First-principles data

[r2SCAN+rVV10] perovskite SrTiO3 with 1 Mg for Ti and 2 Nb for Ti in 4 formula units, lowest arrangement found, stress-free, space group P1 (remark: not checked against measurements): effective coordination number of Nb = 5.8, largest displacement of Nb from its ideal site = 0.10 Å, mean bond length of Ti = 1.952 Å, shortest bond of Ti = 1.892 Å, effective coordination number of Ti = 5.8, largest displacement of Ti from its ideal site = 0.11 Å
[r2SCAN+rVV10] Y/Nb co-doped tetragonal Hf0.5Zr0.5O2 (P42/nmc) with 12.5% Y and 12.5% Nb on the cation sites, stress-free, Hf12Zr12Y4Nb4O64 SQS supercell, one configuration: effective coordination number of Nb = 4.3, mean bond length of Nb = 1.917 Å, effective coordination number of O = 3.1, mean bond length of O = 2.127 Å